- Fe₂OF₃ in Cmcm, +1% biaxial strain in the (001) plane, other dimensions held: LDA+U (remark: not the ground state) largest local magnetic moment (spin contribution) 4.059 μ_B
- Hf₂NbTiO₈ in P4̄2m: LDA largest local magnetic moment (spin contribution) 0.000 μ_B
- KVSiO4 in P63: PBE+U largest local magnetic moment (spin contribution) 1.870 μ_B
- Zn₂CrGaO₅ in P6₃/mmc: r²SCAN largest local magnetic moment (spin contribution) 2.990 μ_B
- Cr₅FeAs₃ in Imm2: GGA-PBE largest local magnetic moment (spin contribution) 2.570 μ_B
- CoCdCr₄O₈ in F4̄3m: LDA+U (remark: not the ground state) largest local magnetic moment (spin contribution) 2.950 μ_B
- Bi₂FeAlO₆ in Pmm2, -1% biaxial strain in the (001) plane: r2SCAN+rVV10 (remark: not the ground state) largest local magnetic moment (spin contribution) 4.050 μ_B
- RuTaO4 in Cmmm: GGA-PBEsol (remark: doubtful) largest local magnetic moment (spin contribution) 0.201 μ_B
- AgMn₂BiO₄ in P4/nmm: PBE+U largest local magnetic moment (spin contribution) 4.530 μ_B
- FeCoF4 in Cmmm, -2.4% uniaxial strain along [010]: vdW-DF-C09 largest local magnetic moment (spin contribution) 3.723 μ_B
- RbMnSO₄ in P2₁/c: PBE+U largest local magnetic moment (spin contribution) 4.690 μ_B
- Sn₅ZrCr₄O₁₅ in Cmm2: PBE+U largest local magnetic moment (spin contribution) 2.880 μ_B